Simulation summary

Compound  Symmetry  Case  Theory  Remark  Result
WMoSi4  P2  +1.5% biaxial strain in the (001) plane  DFT (LDA)  doubtful: it includes the strain energy of another functional's geometry  elastic strain energy 12.66 meV atom⁻¹
ordered Ba0.5Sr0.5TiO3  No. 123  -1.5% biaxial strain in the (001) plane  rigid-ion Morse (force field)  -  elastic strain energy 4.245 meV atom⁻¹; mean in-plane stress σ∥ (positive = tensile) -3.721 GPa
MgCd3Zn2O6  No. 156  +2.25% shear strain between [11-20] and [1-100]  DFT-PBE  -  elastic strain energy 0.620 meV atom⁻¹; shear stress τ 0.611 GPa
SnPbSeTe  P4/mmm  +1.5% uniaxial strain along [001]  DFT (LDA)  -  elastic strain energy 2.745 meV atom⁻¹; uniaxial stress σ (positive in tension) 1.987 GPa
ordered PbSn4Se2.5Te2.5  No. 8  -1.6% biaxial strain in the (001) plane  DFT-r2SCAN  -  elastic strain energy 2.747 meV atom⁻¹; mean in-plane stress σ∥ (positive = tensile) -0.896 GPa
Pt3Fe  P4/mmm  -0.8% uniaxial strain along [100]  PET-OMat-S (machine-learned potential)  -  elastic strain energy 0.424 meV atom⁻¹; uniaxial stress σ (positive in tension) -1.142 GPa
LaLuAl2O6  No. 121  +1.5% biaxial strain in the (001) plane  PET-OMat-S (machine-learned potential)  -  elastic strain energy 4.295 meV atom⁻¹; mean in-plane stress σ∥ (positive = tensile) 4.203 GPa
Pb2HfSnO6  No. 25  +3.6% biaxial strain in the (001) plane  DFT-PBE  -  elastic strain energy 27.41 meV atom⁻¹; mean in-plane stress σ∥ (positive = tensile) 7.976 GPa